1. ZnLiRbSe2 [I-4m2], Zn_Li[0] center, 25-atom host supercell, chemical potentials taken from the elemental phases: PBEsol+D3(BJ) (remark: doubtful: it includes the strain energy of another functional's geometry) formation energy E_f 3.1 eV
2. In3N2P [P1], N_i[0] center, 24-atom host supercell, chemical potentials taken from the elemental phases: PBEsol (remark: doubtful: it includes the strain energy of another functional's geometry) formation energy E_f 2.0 eV
3. Al5Y4La [P4/mmm], Y_Al[0] center (14-fold site), 40-atom host supercell, chemical potentials taken from the elemental phases: r2SCAN+SOC (remark: doubtful: it includes the strain energy of another functional's geometry) formation energy E_f 1.6 eV
4. InSr2SbO6 [P21/c], V_In[0] center, 40-atom host supercell, chemical potentials taken from the elemental phases: r2SCAN formation energy E_f 9.3 eV
5. Ga3AuSc4 [P4/mmm], Sc_Ga[0] center (site 1 of 2), 32-atom host supercell, chemical potentials taken from the elemental phases: OFR2 (remark: doubtful: it includes the strain energy of another functional's geometry) formation energy E_f 1.1 eV
6. BaLaPt8B2 [P6/mmm], neutral C interstitial, 36-atom cell, from the pure elements: r2SCAN formation energy E_f 2.8 eV
7. Ba3ScZr2O9 [P-3m1], neutral O vacancy (next to 2 Zr), 30-atom cell, from the pure elements: PBEsol formation energy E_f 0.6 eV
8. AgRaLiAs2 [I-4m2], V_Ra[0] center, 25-atom host supercell, chemical potentials taken from the elemental phases: PBEsol formation energy E_f 3.1 eV
9. Heusler AlNi2Hf, Al_Ni[0] center, 32-atom host supercell, chemical potentials taken from the elemental phases: HSE06 (remark: doubtful: it includes the strain energy of another functional's geometry) formation energy E_f 0.8 eV
10. Al3Fe5 [Im-3m], V_Fe[0] center (next to 8 Fe), aluminum-rich, 32 atoms/cell: LDA (remark: doubtful: it includes the strain energy of another functional's geometry) formation energy E_f 2.3 eV
11. Ni6AuAg3In2 [P3m1], neutral In vacancy (13-fold site), 36-atom cell, from the pure elements: PET-OMat-S (machine-learned potential) formation energy E_f 2.2 eV
12. ZnCaAsH [R-3m], Ca_i[0] center, 56-atom host supercell, chemical potentials taken from the elemental phases: PET-OMat-S (machine-learned potential) formation energy E_f 1.2 eV
13. YbPtSb [F-43m], neutral Yb interstitial, 24-atom cell, from the pure elements: PBEsol formation energy E_f -0.8 eV
14. Ga3RuTb [Pm-3m], O_i[0] center, 30-atom host supercell, chemical potentials taken from the elemental phases: PBEsol formation energy E_f -2.5 eV
15. SnPb3SSe3 [Pmm2], S_i[0] center, 32-atom host supercell, chemical potentials taken from the elemental phases: HSE06 formation energy E_f 1.1 eV
16. GaPd2SrSi [P4/nmm], V_Si[0] center, 40-atom host supercell, chemical potentials taken from the elemental phases: PBEsol formation energy E_f 1.9 eV
17. SnAg2Sb [P21/m], Sn_Ag[0] center (site 2 of 2), 32-atom host supercell, chemical potentials taken from the elemental phases: rev-vdW-DF2 (remark: doubtful: it includes the strain energy of another functional's geometry) formation energy E_f 0.1 eV
18. PdSbSe [P213], neutral Sb vacancy, 24-atom cell, from the pure elements: r2SCAN formation energy E_f 1.9 eV
19. Zr2Mn2CGe2 [I4/mmm], V_Mn[0] center, 35-atom host supercell, chemical potentials taken from the elemental phases: PET-OMat-S (machine-learned potential) formation energy E_f 1.6 eV
20. Al5In3N6P2 [P3m1], V_Al[0] center (site 1 of 5), 64-atom host supercell, chemical potentials taken from the elemental phases: PET-OMat-S (machine-learned potential) formation energy E_f 4.9 eV
21. Al7P2As3Sb2 [R3m], Al_As[0] center (site 1 of 3), 56-atom host supercell, chemical potentials taken from the elemental phases: LDA (remark: doubtful: it includes the strain energy of another functional's geometry) formation energy E_f 3.2 eV
22. TaMn2Ga [Fm-3m], neutral H interstitial, 32-atom cell, from the pure elements: r2SCAN (remark: doubtful) formation energy E_f 0.5 eV
23. GaInB2As4 [P1], Ga_In[0] center, 32-atom host supercell, chemical potentials taken from the elemental phases: HSE06 (remark: doubtful: it includes the strain energy of another functional's geometry) formation energy E_f -0.6 eV
24. Pd3Te8 [R-3], V_Pd[0] center, palladium-rich, 33 atoms/cell: PET-OMAD-S (machine-learned potential) formation energy E_f 1.4 eV